Simulation summary

Formula  Case  Method  Remark  Result
bare (0001)-oriented Ru  band of the Ru-O stretch of O bonded to Mo and Ru (mixed with the skeletal bend at Mo bonded to Cl, two O and three Ru; Mo-Cl stretch of Cl bonded to Mo; the higher in wavenumber of 2 such; one mode per cell) at the reacting site after the step MoO2Cl2 → MoO2Cl* + Cl*, 1.0 nm² cell  rev-vdW-DF2  the product may have lower forms  average bond length for the stretching mode 2.074 Å
amorphous SiO2 with 4.1 OH per nm²  band of the antisymmetric C-H stretch of CH3 bonded to Si (6 modes per cell) at the reacting site after the step O-H* + SiMe3Cl → O-SiMe3* + HCl, 1.5 nm² cell  rev-vdW-DF2  one small patch, and a learned potential made the glass; the product may have lower forms  average bond length for the stretching mode 1.103 Å
β-Si3N4(0001) with 6.0 NH2/nm² and 6.0 NH/nm²  band of the symmetric N-C stretch of CH3 bonded to N (mixed with the rock of CH3 bonded to N; 2 modes per cell) at the reacting site after the step N-H* + SiMe2(NMe2)2 → N-SiMe(NMe2)2* + CH4, 1.5 nm² cell  rev-vdW-DF2  the product may have lower forms  average bond length for the stretching mode 1.454 Å
hydrogen-terminated Si(001) 2×1 surface  band of the Ge-H stretch of GeH bonded to three Si (one mode per cell) at the reacting site after the step H* + H* → H2(g) (with one atom from each of two neighbouring top atoms that aren't dimerised (SiH-H and GeH-H); each site atom also has an outer H), 2.4 nm² cell  r2SCAN+rVV10  the product may have lower forms  average bond length for the stretching mode 1.539 Å; interatomic force constant along the bond axis, from the Cartesian Hessian 15.1 eV/Å²
surface-hydroxylated α-Al2O3(0001) with bridge-bonded OH at an areal density of 15.3 nm⁻²  band of the O-H stretch of OH bonded to Mo (one mode per cell) at the reacting site after the step O-MoF5* + H2O → O-MoF4(OH)* + HF (earlier: MoF6 binds at O-H and loses F as HF), 1.4 nm² cell  rev-vdW-DF2  the product may have lower forms  average bond length for the stretching mode 0.977 Å
Ge(100)-(2×1) surface made up of H–Ge–Ge–OH dimers with all OH groups on one side of the row  band of the antisymmetric C-H stretch of CH3 bonded to N (the higher in wavenumber of 2 such; 3 modes per cell) at the reacting site after the step O-H* + Hf(NMe2)4 → O-Hf(NMe2)3* + HNMe2, 1.3 nm² cell  rev-vdW-DF2  the product may have lower forms  average bond length for the stretching mode 1.102 Å
Ir(111), with a quarter layer of O in fcc hollows (2×2)  band of the antisymmetric Ir-O stretch of O bonded to three Ir (8 modes per cell), 1.0 nm² cell  r2SCAN+rVV10  -  average bond length for the stretching mode 2.036 Å; interatomic force constant along the bond axis, from the Cartesian Hessian 9.2 eV/Å²
hydroxylated monoclinic HfO2(-111) with terminal and bridging OH densities of 2.3 and 2.3 nm⁻² respectively  band of the O-H stretch of hydrogen-bonded OH bonded to two Hf (the higher in wavenumber of 2 such; one mode per cell) at the reacting site after the step O-H* + HfI4 → O-HfI3* + HI, 1.3 nm² cell  rev-vdW-DF2  the product may have lower forms  average bond length for the stretching mode 0.989 Å